First-principles data

Within r²SCAN, CaZr4(PO4)6 (01-12) (space group R-3) (top layer P, then O) is found to have a specific surface energy of 1.75 J m⁻².

BiMnGaO5 (001) (space group Pbam) (top layer half a layer of Bi2O2, then MnO2) was studied in r2SCAN+U, where its specific surface energy equals 0.91 J m⁻².